β-Ga2O3, C substitutional on O, charge -1, at a 3-fold site of O, Cs symmetry, local vibrational mode: the highest of 2
functional: HSE06 at r2SCAN's lattice
remark: its lab check passed, but had no case like this
ν_harm: 902 cm⁻¹

the reaction cyclo[C(CH3)(O)CHCHCHCH]* → CH3C(O)CHCHCHCH* on Ir(111)
functional: RPBE//rev-vdW-DF2
E_a from the adsorbed reactant: 0.75 eV

clean amorphous InGaZnO4, intact adsorbed hexafluorobutadiene, adsorption density 0.86 nm⁻²
functional: r2SCAN on r2SCAN+rVV10 geometries
remark: one small patch, and a learned potential made the glass; a bond of the surface opens
adsorbate-induced vacuum level shift relative to the adsorbate-free surface: 0.51 eV

single Cl_Si defect 0.4 Å beneath the Si-terminated TaSi2(10-12) surface, Cl displaced from the lattice site after relaxation
functional: rev-vdW-DF2
height of the chlorine atom over the uppermost atoms of the pristine surface: 0.41 angstrom
displacement Δr of Cl from its nominal lattice site: 1.58 angstrom
nearest Cl–Ta separation: 2.48 angstrom
Bader net atomic charge Q(Cl): -0.62 e
largest host-lattice atomic displacement u_max: 0.15 angstrom

β-Si3N4(0001) with mixed NH2 (6.0 per nm²) and NH (6.0 per nm²) termination, reaction N-H* + SiMe3Cl → N-SiMe2Cl* + CH4 (first ligand exchange), lateral cell area of 1.50 nm²
functional: rev-vdW-DF2//r2SCAN+rVV10
remark: r2SCAN+rVV10 missed its lab check on barriers; a higher saddle may lie on the way
energy barrier measured from the adsorbed state: 2.23 eV
transition-state energy relative to the separated reactants: 1.83 eV
barrier for the back reaction of the adsorbed products: 2.97 eV
overall energy barrier including desorption (largest rise from any state to a later one): 2.23 eV

Zn substituting for Co at the Σ11 (113)[1-10] symmetric tilt grain boundary in fluorite CoSi2, 1.07 solute atoms per nm²
functional: GGA-PBEsol
remark: not checked against measurements
lowest segregation energy relative to the same kind of site in bulk CoSi2 (negative if bound): -0.37 eV

gaseous AlClBr⁺, singlet, cation of: bromochloroaluminium
functional: ωB97X-D3(BJ)
ZPVE: 0.085 eV

amorphous Ga-Zn oxide (Ga:Zn = 1:1), Ga atom (bonded to 4 O and 1 H; to 4 O without the defect; 1.73 Å from the defect) at an O vacancy holding two H (charge 0; as two H on metals; the missing O was bonded to 2 Ga and 1 Zn; nearest metals Ga at 1.8 Å, Zn at 1.9 Å, Ga at 2.2 Å, Zn at 3.2 Å and Ga at 3.2 Å)
functional: LAK on r2SCAN geometries
remark: such values missed their lab check; a learned potential made the glass
⁷¹Ga QCC (C_Q): 9.9 MHz

monoclinic HfO2 in P21/c, Si substitutional on Hf, charge +1, spin 1/2, about C1 symmetry, nucleus: Hf with 7 O at 2.05 to 2.23 Å, 2.19 Å from the atom with the most spin
functional: HSE06
atomic spin population (Voronoi partitioning): -0.005 electrons
d-orbital spin population in the atom's PAW sphere: -0.005 electrons

non-crystalline In–Ga–Zn oxide with [In]:[Ga]:[Zn] = 2:1:2, O atom (neighbours Ga at 1.82 Å (which has 5 O), Zn at 1.87 Å (4 O), Zn at 1.95 Å (5 O)), defect-free, melt-quenched sample 2, broadened by 1 eV, energy scale aligned to the experimental peak of ZnO
functional: r2SCAN with a full core hole
remark: not checked against measurements; a learned potential made the glass
X-ray absorption cross-section σ at O K-edge peak 1 of 4: 1.03 Mb
maximum cross-section σ_max of O K-edge absorption peak 2 of 4: 1.06 Mb
O K-edge XANES peak cross-section (peak 3 of 4): 0.52 Mb
maximum cross-section of the 4th of 4 peaks in the O K-edge absorption spectrum: 0.46 Mb

the gas-phase ion-pair formation e⁻ + CH2FCN → CH2CN⁺ + F⁻ + e⁻, parent molecule: fluoroacetonitrile
functional: PBE0-D3(BJ)//ωB97X-D3(BJ)
remark: not checked against measurements
0 K thermochemical threshold energy: 11.21 eV

GaN(0001) with three OH and one H2O per four surface Ga atoms, aniline adsorbed, slab cell with a surface area of 1.05 nm²
functional: r2SCAN+rVV10
remark: not checked against measurements; the polar slab has an unscreened field; the slab has a lower form
E_ads of the molecule (negative = bound): -0.75 eV

a free-standing (001) film of 6 cation layers cut from polar orthorhombic (Pca21) HfO2, polar axis c, 1×2 cell, with 2 × (OH⁻ added on the positive face and H⁺ added on the negative face), doped with 1 Y for Hf and 1 interstitial H per 52 Å² cell, dopants in the outermost cation layer at the polarization's positive face
functional: one-shot HSE06 on r2SCAN+rVV10 orbitals and geometries
remark: the same calculation in r2SCAN+rVV10 missed its lab check; includes a lasting rearrangement of the host with the dopants in the middle
E_seg (vs. film center, negative = favorable): -1.175 eV per Y

clean amorphous Al2O3, surface Al atom (bonded to 3 O, and to S of the adsorbate; 0.2 Å below the adsorbate-free surface's top heavy atom) beside intact adsorbed H2S, adsorption density 0.90 nm⁻²
functional: r2SCAN on r2SCAN+rVV10 geometries
remark: one small patch, and a learned potential made the glass; at best metastable, as a reacted form is lower
initial-state Bader charge of Al (no core hole): 2.45 e
Bader charge of Al with the core hole (hole charge included): 2.81 e

amorphous SiO2 with 4.1 OH/nm², triisobutylaluminium adsorbed, slab cell with a surface area of 1.45 nm²
functional: rev-vdW-DF2//r2SCAN+rVV10
remark: not checked against measurements; one patch of a glass that a learned potential made; the slab has a lower form
E_ads of the molecule (negative = bound): -1.31 eV

non-crystalline In–Ga–Zn oxide with [In]:[Ga]:[Zn] = 3:1:2, Ga atom (bonded to 4 O at 1.82 to 1.88 Å) (the higher in coupling of 2 such), sample 2, generated by quenching, no defect introduced
functional: LAK on r2SCAN geometries
remark: such values missed their lab check; a learned potential made the glass
⁷¹Ga QCC (C_Q): 12.8 MHz

the reaction Ti(NH3)I2* → Ti(NH2)(HI)I* on N/Ti-terminated TiN(100)
functional: RPBE//rev-vdW-DF2
remark: only an estimate, as no saddle converged
E_a from the adsorbed reactant: 1.32 eV

TiF on Si/Ti-terminated Ti5Si3(0001)
functional: rev-vdW-DF2
net Bader charge of the adsorbate: 0.34 e
work-function difference between the surface with and without the adsorbate, one adsorbate per 1.44 nm²: -0.19 eV
largest harmonic frequency of the adsorbed species: 430 cm⁻¹

reaction in water in which HO2⁻ retains its O–O bond while cleaving the Si–O bond of a Si(OSiH3)F2-OSiH3 cluster used to model SiO2, associative attack at 1 molar etchant, with 3 more water molecules included explicitly
functional: LC-ωPBE-D3(BJ)/SMD//B3LYP-D4
remark: this method missed its lab check; the change with temperature is unreliable
base-10 logarithm of the per-bond Eyring rate in s⁻¹ at 80 °C and an etchant concentration of 1 mol L⁻¹: 2.8

SiI3N(C(CH3)(NCH(CH3)2))(CH(CH3)2)* → iPr-amd* + SiI3* on the Ni/Si-terminated NiSi(111) surface, iPr-amd: N,N'-diisopropylacetamidinate
functional: rev-vdW-DF2
remark: not checked against measurements; a lower, chelated state may have been missed
reaction energy at infinite separation of the adsorbed species: -2.52 eV

gaseous VI2, name: vanadium diiodide
functional: CCSD(T)//ωB97X-D3(BJ)
remark: not checked against measurements
EA (adiabatic): 1.96 eV

amorphous Al2O3 film on amorphous InGaZnO4, In atom (bonded to 5 O at 2.16 to 2.38 Å and 1 N at 2.21 Å; bonded to the added N; 1.0 Å into the amorphous InGaZnO4 from the interface) at an O vacancy with added NH (charge 0; 1.2 Å into the amorphous InGaZnO4 from the interface) in a stack
functional: PBEsol ΔSCF on HSE06 geometries
remark: atoms' shifts narrowly missed their lab check; one small model of the interface
In 3d binding energy shift relative to the average inside the defect-free amorphous InGaZnO4: -0.20 eV
In 3d core-level shift in the initial-state approximation, relative to the average for atoms inside the amorphous InGaZnO4 in the absence of the defect: -0.28 eV
screening contribution to the In 3d binding-energy shift with respect to the average inside the a-InGaZnO4 without the defect: 0.08 eV

gas-phase reaction InH2(iPr) → InH2 + iPr
functional: a collision-limit estimate on r2SCAN-D4//PBE0-D3(BJ)
remark: not checked against measurements
log10 of an upper bound on the high-pressure rate constant in s⁻¹ at 200 °C: -3.3
log10 of an upper bound on the high-pressure rate constant in s⁻¹ at 300 °C: 0.4
log10 of an upper bound on the high-pressure rate constant in s⁻¹ at 400 °C: 3.1

W (110), bare, reaction [C2H3O2]* + MoF6 → F* + [C2H3O2]MoF5* at a full inhibitor layer of acetic acid (bound by AcOH → C2H3O2* + ½ H2; 7.4 per nm²), less one molecule per cell,, A = 1.48 nm², P = 10 Pa
functional: transition-state theory on r2SCAN+rVV10
remark: not checked against measurements; each molecule is taken to wait as the bound ion; from a constrained structure, not a true saddle; its electronic state is in doubt; the adsorbed precursor is ionized, so this holds only at about one per cell; with estimated vibrations
log10 of the frequency factor for reaction of the adsorbed molecule in s⁻¹ at 400 °C: 12.0
decadic logarithm of the rate coefficient in s⁻¹ for reaction out of the adsorbed state at 400 °C: -8.3

aqueous [Cu(C2H4NO2)2]⁻, distorted T-shaped, singlet, ligand bound by 2 amine N and 1 carboxyl O; ligand, in any protonation state: glycinate
functional: B3LYP-D4/C-PCM with no outer waters
highest harmonic vibrational frequency: 3539 cm⁻¹

CHC* + O* → C2* + OH* on Mo(110)
functional: RPBE//rev-vdW-DF2
activation barrier from reactants adsorbed at infinite separation: 1.77 eV

MgZr2 in R-3m, geometry optimized at the r²SCAN level
functional: LAK
average Fermi velocity: 5.23 ×10⁵ m/s

gaseous AlCpCl, name: chloro(cyclopentadienyl)aluminium
functional: ωB97M-V without VV10//ωB97X-D3(BJ)
remark: not checked against measurements
electronic contribution to the mean static polarizability: 14.6 Å³

TiN(001)/a-Al2O3/TiN(001) MIM structure with 5.2 added oxygen atoms per nm², model's 75 O atoms bonded to three Al in the amorphous Al2O3 in a stack
functional: PBEsol on r2SCAN geometries
remark: atoms' shifts narrowly missed their lab check; one small model of the interface; the stack has a lower, rebuilt form; the shift's zero is unsure by a few tenths of an eV
mean initial-state ΔE_B(O 1s) relative to the mean E_B at 3–5.5 Å from the metal in amorphous Al2O3: -0.03 eV
minimum initial-state contribution to the O 1s binding-energy shift, measured from the mean line 3 to 5.5 Å into the amorphous Al2O3 from the metal: -1.21 eV
highest oxygen 1s core-level binding-energy shift (initial state) from the average over the amorphous Al2O3 region 3 to 5.5 Å from the metal: 0.98 eV

Ru(PF3)5 adsorbed on the Ru(0001) surface
functional: rev-vdW-DF2
longest Ru-P bond length in the adsorbate: 2.26 angstrom
longest F-P bond length in the adsorbate: 1.58 angstrom

a-SiO2 with OH:Si = 1:6 (Si36O75H6 cell), one N2 molecule, lowest-energy interstitial site of one cell, centre 3.21 Å from the nearest pristine host atom, shortest contact with the host N···O 3.01 Å
functional: rev-vdW-DF2 on r2SCAN+rVV10 geometries
remark: not checked against measurements; the glass is a bond-switching model
gas insertion energy E_ins (w.r.t. the free gas, negative for binding): -0.28 eV

LuNiGa2 in Cmcm, r²SCAN meta-GGA geometry, axes labelled b, c, a from longest to shortest
functional: r2SCAN + SOC
G/A (ballistic) across (001): 0.347 ×10¹⁵ S/m²
G/A (ballistic) across (100): 0.558 ×10¹⁵ S/m²
G/A (ballistic) across (010): 0.370 ×10¹⁵ S/m²
G/A (ballistic) across (110): 0.540 ×10¹⁵ S/m²
G/A (ballistic) across (101): 0.522 ×10¹⁵ S/m²
G/A (ballistic) across (011): 0.400 ×10¹⁵ S/m²